Within DFT-r2SCAN, the (010) surface of Sr2Ga2Ge (C2/m) (8.4 Å film) is found to have an E<sub>vac</sub> − E<sub>F</sub> of 3.31 eV. Within DFT-PBEsol, the Nb<sub>4</sub>SnC<sub>2</sub>S(11-20) surface (P-6m2, no. 187) (4.9 Å film) is found to have an E<sub>vac</sub> − E<sub>F</sub> of 3.86 eV. The (110) surface of CaScAu4 (P4/mmm) (10.1 Å film) was studied in DFT-PBEsol, where its E<sub>vac</sub> − E<sub>F</sub> equals 3.72 eV. Within DFT-r2SCAN, the NbSn<sub>2</sub>(101) surface (I4/mcm, no. 140) (8.6 Å film) is found to have an E<sub>vac</sub> − E<sub>F</sub> of 4.37 eV. the RuIr<sub>3</sub>(110) surface (P4/mmm, no. 123) (7.6 Å film) was studied in HISS, where its E<sub>vac</sub> − E<sub>F</sub> equals 5.81 eV. Within r2SCAN+SOC, the Ba<sub>2</sub>Pt<sub>4</sub>InSn(10-10) surface (P-3m1, no. 164) (12.0 Å film) is found to have an E<sub>vac</sub> − E<sub>F</sub> of 3.52 eV. Within DFT-HSE06, the WCoGe(10-10) surface (P-62m, no. 189) (5.2 Å film) (remark: doubtful) is found to have an E<sub>vac</sub> − E<sub>F</sub> of 4.54 eV. Within DFT-HSE06, the Mg<sub>2</sub>Sc<sub>2</sub>Ag<sub>3</sub>(0001) surface (R-3m, no. 166) (14.2 Å film) is found to have an E<sub>vac</sub> − E<sub>F</sub> of 3.70 eV. Within DFT-r2SCAN, the W<sub>2</sub>B<sub>3</sub>(100) surface (Imm2, no. 44) (4.5 Å film) is found to have an E<sub>vac</sub> − E<sub>F</sub> of 5.01 eV. Within r2SCAN+D3(BJ), a two-dimensional structure of HfTa<sub>2</sub>SnSe<sub>8</sub> (P2/m, no. 10) (2 layers) is found to have an E<sub>vac</sub> − E<sub>F</sub> of 5.29 eV. the Nb<sub>10</sub>Mo(001) surface (C2/m, no. 12) (6.2 Å film) was studied in r2SCAN+SOC, where its E<sub>vac</sub> − E<sub>F</sub> equals 3.63 eV. Within DFT-HSE06, the (001) surface of SrPtIn (P213) (3.5 Å film) is found to have an E<sub>vac</sub> − E<sub>F</sub> of 3.59 eV.